Calculations on the reaction MoO2Cl* → MoO2* + Cl* (further dissociation; following MoO2Cl2 → MoO2Cl* + Cl*; the grafted Mo is bonded to two O of the surface) on bare wz-ZnO(101̄0) surface (A = 1.34 nm² per surface cell) with r2SCAN+rVV10 yield a d(Cl-Zn) of the new bond, product of 2.37 Å.